Simulation summary

formula	theory	remark	valence band offset (bottom layer relative to the top layer) [eV]
1L-BiITe/1L-PbFI	r2SCAN+rVV10 with HSE06 band edges	this method failed a lab check: barrier for holes	-1.17
1L-PtTe2/1L-BiITe	r2SCAN+rVV10 with HSE06 band edges	unreliable, as it has next to no gap; this method failed a lab check: barrier for holes	-1.19
BiOI on In2Se3-tet	r2SCAN+rVV10 with HSE06 band edges	this method failed a lab check: barrier for holes	1.30
1L-In2Se3-tet/1L-SnS	r2SCAN+rVV10 with HSE06 band edges	this method failed a lab check: barrier for holes	0.383
1L-InOBr/1L-CdI2	r2SCAN+rVV10 with HSE06 band edges	this method failed a lab check: barrier for holes	1.31
1L-CdCl2/1L-ZrSe3	r2SCAN+rVV10 with HSE06 band edges	this method failed a lab check: barrier for holes	3.15
1L-ZrNI/1L-ZrNBr	r2SCAN+rVV10 with HSE06 band edges	this method failed a lab check: barrier for holes	-1.64
1L-BiOCl/1L-ZnPS3	r2SCAN+rVV10 with HSE06 band edges	this method failed a lab check: barrier for holes	1.42
1L-LaOCl/1L-MoSeTe	r2SCAN+rVV10 with HSE06 band edges	this method failed a lab check: barrier for holes	3.08
1L-BN/1L-WS2	r2SCAN+rVV10 with HSE06 band edges	this method failed a lab check: barrier for holes	0.848
1L-HfNCl/1L-PtTeSe	r2SCAN+rVV10 with HSE06 band edges	this method failed a lab check: barrier for holes	1.80
WTeSe on MoTe2	r2SCAN+rVV10 with HSE06 band edges	this method failed a lab check: barrier for holes	0.279
1L-Mg(OH)2/1L-SnSe2	r2SCAN+rVV10 with HSE06 band edges	unreliable, as it has next to no gap; this method failed a lab check: barrier for holes	-0.459
1L-GeSe/1L-ZrS3	r2SCAN+rVV10 with HSE06 band edges	unreliable, as it has next to no gap; this method failed a lab check: barrier for holes	-1.61
1L-MgI2/1L-PbFI	r2SCAN+rVV10 with HSE06 band edges	this method failed a lab check: barrier for holes	-0.146
PtSTe on In2Se3-tet	r2SCAN+rVV10 with HSE06 band edges	this method failed a lab check: barrier for holes	-0.496